First-principles data

RPBE on rescaled r2SCAN geometries run on Nb in #229, cleavage fracture on (211) planes, cleaved between atomic layers spaced 1.35 Å apart (remark: not checked against measurements; may be of another magnetic state) finished: relaxed W_sep (1×1 cell, total for the two surfaces) = 4.42 J m-2, rigid W_sep (both faces together, unrelaxed) = 4.73 J m-2, maximum traction under rigid separation (estimated at the r2SCAN peak-traction opening) = 24.8 GPa
DFT (r2SCAN) run on Rh in Fm-3m, cleavage through a sheet of Pt on Rh sites in the (111) plane, 4.0 Pt per nm² or 1 per 4 primitive cells of the plane, neutral cell, cut between atomic planes 2.19 Å apart (remark: not checked against measurements; r2SCAN probably overstates the clean faces' magnetism) finished: ideal work of separation to form two relaxed surfaces = 4.30 J m-2